DFT results

With PBEsol+D3(BJ), we obtain for AlBP2 (space group P3m1) (+2% uniaxial strain along [11-20]) an average volume per atom of 16 Å³/atom.

With r2SCAN+rVV10, we obtain for B5P3AsSb (space group R3m, no. 160) an orientationally averaged effective hole mass (harmonic average) of 0.318 m₀.

Calculations on Y2ScInN4 (space group Cmmm) (at 4 GPa) with r2SCAN (remark: without LO-TO splitting) yield a top zone-centre optical mode of 647 1/cm.

Calculations on SrMg2As2 (space group P-3m1, no. 164) (same cell size and shape as SrMg2P2) with r2SCAN yield an average nearest-neighbour interatomic distance of 2.709 Å and a mean As-site bond distance (CN = 4) of 2.622 Å.

With MS-B86bl, we obtain for MnTiF6 (space group Fm-3m) (+1% uniaxial strain along [111]) a total magnetic moment per atom of 0.6 μ_B/atom.

Calculations on SrGa4O7 (space group C2/c, no. 15) with HSE06 yield a theoretical minimum direct band gap of 4.385 eV.

With r2SCAN+rVV10, we obtain for Li2TlInI4 (space group P2/m, no. 10) (remark: doubtful) an electron effective mass of 0.38 m₀.

Calculations on LaRhGe (space group P-6m2, no. 187) with PBEsol yield an electronic DOS in a window of about ±0.2 eV centered on the Fermi energy of 0.843 states/eV per atom, an average Fermi velocity of 3.715 10⁵ m/s, a modulus of rigidity (Hill average) of 12.00 GPa, a VRH Young's modulus of 34.63 GPa, a single-crystal elastic constant C11 of 148.8 GPa and a single-crystal elastic constant C12 of 142.9 GPa.

Calculations on BaPtAl3 (space group I4mm) with PBEsol yield a theoretical bandgap energy of 0.0 eV.

With HSE06, we obtain for Hf2Mn3Ir (space group R-3m, no. 166) (remark: not the ground state) an electronic DOS in a window of about ±0.2 eV centered on the Fermi energy of 0.383 states/eV per atom, a spin polarisation of the electronic states near the Fermi level of -3.53 %, a modulus of rigidity (Hill average) of 89.81 GPa, a VRH Young's modulus of 220.1 GPa, a single-crystal elastic constant C11 of 244.0 GPa and a single-crystal elastic constant C12 of 74.78 GPa.

With PBEsol+D3(BJ), we obtain for Ge2N2O (space group Cmc21, no. 36) (ε = +3% along [010], all other strain components zero) a theoretical bandgap energy of 2.7 eV.

Calculations on ordered MoS0.5SeTe0.5 (space group R3m, no. 160) (+2.4% biaxial strain in (0001), no Poisson relaxation) with rVV10 (remark: without LO-TO splitting) yield a top zone-centre optical mode of 387 1/cm.

Calculations on V2Ir3In (space group P4/mmm, no. 123) with HSE06 yield a theoretical bandgap energy of 0.0 eV.

With HSE06, we obtain for Mg3Pb4S7 (space group R-3m, no. 166) a theoretical bandgap energy of 0.4 eV.

Calculations on K2HfF4BrCl (space group Cm, no. 8) (1.5 GPa) with N12-SX yield a theoretical bandgap energy of 6.7 eV.

With r2SCAN, we obtain for MoNbPd4 (space group Pmmm, no. 47) an average volume per atom of 15 Å³/atom.